Computed values

Task: estimate the DD-PBE0 on HSE06 geometries result for the V_Ga–Ge_Ga pair in wurtzite GaN (charge +1, spin 3/2, about C1 symmetry, nucleus: Ga with 4 N at 1.93 to 1.94 Å, 1.94 Å from the atom with the most spin) (remark: the ground state is unsure).
Answer: ⁶⁹Ga nuclear quadrupole coupling eQV_zz/h 10.4 MHz and Voronoi spin population of the atom -0.002 electrons